| crystal | space group | system | functional | remark | result |
|---|---|---|---|---|---|
| MgCdPb2P4 | I-4, #82 | - | PET-OMat-S+D3(BJ) (machine-learned potential) | - | lowest zone-center optical phonon frequency (negative if imaginary) 45.49 cm⁻¹ |
| Sc3AsS2Se4 | Cm, #8 | uniaxial strain ∥ [010]: +2.25% | HSE06+D3(BJ) | - | lowest zone-center optical phonon frequency (negative if imaginary) 69.30 cm⁻¹ |
| MgZrCo4 | F-43m, #216 | - | PBEsol | - | lowest zone-center optical phonon frequency (negative if imaginary) 158.4 cm⁻¹ |
| InGa2BN4 | R3m, #160 | - | SevenNet-l3i5 (machine-learned potential) | - | lowest zone-center optical phonon frequency (negative if imaginary) -229.6 cm⁻¹ |
| Sc3Ni2Hg | P4/mmm, #123 | - | r2SCAN | - | lowest zone-center optical phonon frequency (negative if imaginary) 66.76 cm⁻¹ |
| PbZnSSe | P6_3mc, #186 | - | LDA | - | lowest zone-center optical phonon frequency (negative if imaginary) 19.10 cm⁻¹ |
| InGaSeTe | P3m1, #156 | - | vdW-DF3-opt1 | - | lowest zone-center optical phonon frequency (negative if imaginary) 18.38 cm⁻¹ |
| Rb2PBr5 | I4mm, #107 | - | HSE06 | - | lowest zone-center optical phonon frequency (negative if imaginary) 27.67 cm⁻¹ |
| Heusler TaCo2Ga | - | - | PET-OMat-S (machine-learned potential) | - | lowest zone-center optical phonon frequency (negative if imaginary) 173.5 cm⁻¹ |
| ScRuCoP2 | I-4m2, #119 | - | PBEsol | - | lowest zone-center optical phonon frequency (negative if imaginary) 144.5 cm⁻¹; phonon resistivity ρph perpendicular to c at T = 300 K 27.11 micro-ohm cm; c-axis ρe-ph at 300 K 12.09 micro-ohm cm; EPC constant λ 0.336; electronic mean free path at T = 300 K 7.525 nm |
| Hf3NiN | Cmcm, #63 | - | PBEsol | - | lowest zone-center optical phonon frequency (negative if imaginary) 80.59 cm⁻¹ |
| Cu2ZrP2 | P-3m1, #164 | - | r2SCAN | - | lowest zone-center optical phonon frequency (negative if imaginary) 107.7 cm⁻¹ |
| Sn3Ge2C | I-4m2, #119 | uniaxial strain ∥ [001]: +2% | PBEsol | - | lowest zone-center optical phonon frequency (negative if imaginary) 44.47 cm⁻¹ |
| Pb2Sn2Se2STe | Cm, #8 | (001)-plane biaxial strain: +3% | r2SCAN | doubtful: the cells may differ in a second way, such as a distortion that only some of them made, so their differences needn't come from the stated change | lowest zone-center optical phonon frequency (negative if imaginary) -41.48 cm⁻¹ |
| Co2Pt2NiAl | P4mm | - | PBEsol | - | lowest zone-center optical phonon frequency (negative if imaginary) 81.45 cm⁻¹ |
| Cs3RbAu2P2 | Pm, #6 | - | r2SCAN | - | lowest zone-center optical phonon frequency (negative if imaginary) 30.19 cm⁻¹ |